Simulation summary

formula & space group & case & functional & remark & result \\
\hline
RuZn$_{4}$Cd$_{2}$ & I4/mmm, #139 & - & MACE-MPA-0 (machine-learned potential) & - & volume 17.5 Å³/atom \\
Y$_{4}$S$_{3}$O$_{4}$ & Amm2, #38 & at 3 GPa & HSE06 hybrid DFT & - & longest distance from Y to its first shell of neighbours 2.276 Å; change in volume -2.779 % \\
Mn$_{2}$Fe$_{5}$Pd$_{3}$ & P2/m, #10 & - & r2SCAN meta-GGA & doubtful & volume 13.6 Å³/atom \\
Sr$_{3}$NiN$_{2}$O & P4/mmm, #123 & using the Ba$_{3}$NiN$_{2}$O cell parameters & DFT (PBEsol) & - & largest spin moment on one atom 0.979 μB \\
Pb$_{4}$ZnS$_{5}$ & I4, #79 & - & DFT (PBEsol) & without LO-TO splitting & top optical phonon 240 cm-1 \\
CaCdTi4O8 (calcium cadmium titanium oxide) & Amm2 & - & BEEF-vdW & - & density of states within about 0.4 eV of the Fermi level 0.461 states/eV per atom \\
InGa$_{6}$As$_{7}$ & R3m, #160 & -1.6% biaxial strain parallel to (0001) & GW (G₀W₀@r2SCAN) & - & calculated smallest direct gap 1.182 eV \\
RuIn$_{2}$ & P4/mmm, #123 & - & DFT (PBEsol) & - & volume 20.7 Å³/atom \\
KNiO$_{6}$I & P312, #149 & uniaxial [0001] strain of +2.4% & DFT (PBEsol) & doubtful & hole mass (harmonic mean over directions) 4.470 m_e \\
Mg$_{2}$Ge$_{2}$NSb$_{3}$ & C2, #5 & - & PET-MAD-S 1.6 (machine-learned potential) & - & lowest optical phonon at the zone centre (negative if imaginary) 44.60 cm⁻¹ \\
LuSF & R$\bar{3}$m, #166 & - & DD-PBE0 & - & calculated smallest direct gap 4.792 eV \\
Nb$_{3}$Pd & Pm$\bar{3}$n, #223 & - & HSE06 hybrid DFT & - & density of states within about 0.2 eV of the Fermi level 0.882 states/eV per atom; shear modulus (Hill average) 84.87 GPa; Young's modulus (Hill average) 223.5 GPa; elastic constant C11 386.1 GPa; elastic constant C12 111.5 GPa; elastic constant C44 60.86 GPa \\